Computed values

r2SCAN gives SnMgAg2Se4 [P-42m, #111] a ρ_calc of 5.11 g/cm3, an energy relative to competing phases of 18 meV per atom and an E_coh per atom of 3.18 eV per atom.

r2SCAN gives AlNiDy4 [F-43m, #216] a compression modulus of 63 GPa.

AFQMC on cohesion (against r²SCAN) predicts that Zn2BaF6 [P-31m, #162] has a cohesive energy correction ΔE_coh from AFQMC of -0.05 eV per atom.

r2SCAN gives BiNiCeH2 [P63/mmc, #194] (remark: the magnetic order is undecided) a net magnetic moment μ of 0.00 μB/atom.

r2SCAN gives a Ga2ZnSc3(10-18) slab [P-3m1, #164] a surface energy γ of 1.43 J/m².

r2SCAN predicts that a Cu2Y3(100) slab [P4/mbm, #127] has a work function of 3.37 eV.

r2SCAN gives a rock-salt ScSe(100) slab a work function of 3.12 eV.

r²SCAN+rVV10 predicts that Ba3P14 [P21/c, #14] has a formation energy of -0.62 eV per atom.

r2SCAN gives the (010) surface of RbSbO2 [C2/c] an ionisation energy of 3.74 eV.

HSE06 predicts that MgLiSbO4 [Imma, #74] has a computed minimum vertical gap between the valence and conduction bands of 4.68 eV.

r2SCAN gives GaZnAgTe3 [Cm, #8] a mean atomic volume of 30.0 Å³/atom.

r2SCAN gives IrLa2O6 [P212121, #19] a mean atomic volume of 14.7 Å³/atom.